a free-standing (10-10) film of 13 cation layers cut from α (corundum, R-3c) Ga2O3 (indexed on a 5.0 × 5.0 × 13.4 Å cell, bare) was studied in LDA on r2SCAN+rVV10 geometries (remark: not checked against measurements), where its surface energy (mean of both faces) equals 1.86 J m-2, its excess energy over the bulk β (C2/m) phase equals 293.3 meV per cation, its parent-phase energy relative to β (C2/m) equals -6.1 meV per cation and its vacuum-level difference ΔE_vac between the two sides (absolute value) equals 0.00 eV.
When Ni (Fm-3m) is measured, the mean surface energy is 2.28 J/m² (solid-vapor surface). The (557) surface of Ni (Fm-3m) (unreconstructed, vicinal to (111)) was studied in r2SCAN+rVV10 on rescaled PBEsol geometries (remark: not checked against measurements), where its surface energy equals 2.65 J m-2.
Within LDA on r2SCAN+rVV10 geometries, a free-standing (210) film of 12 cation layers cut from antipolar orthorhombic (Pbca) ZrO2 (indexed on a 10.1 × 5.3 × 5.1 Å cell, bare) (remark: not checked against measurements) is found to have a surface energy (mean of both faces) of 1.70 J m-2, a relative energy ΔE referenced to monoclinic P21/c bulk of 354.4 meV per cation, a total energy of the corresponding bulk phase relative to the bulk m-phase (P21/c) of 26.4 meV per cation and a vacuum-level difference ΔE_vac between the two sides (absolute value) of 0.00 eV.
a free-standing rutile (P42/mnm) TiO₂(001) slab with 10 cation layers (2×2 cell of 84 Å² with 4 (O → 2 F) exchanges per face) was studied in one-shot HSE06 on r2SCAN+rVV10 orbitals and geometries (remark: not checked against measurements), where its surface energy (mean of both faces, relative to the crystal and free HF and H2O at 0 K) equals -0.24 J m-2, its E_sub per substitution of 2 F for one O on the pristine slab, using HF and producing H₂O (negative when energetically favoured) equals -2.041 eV and its ionisation energy change ΔIE from the bare film (bulk band-edge reference, two-face average) equals 2.68 eV.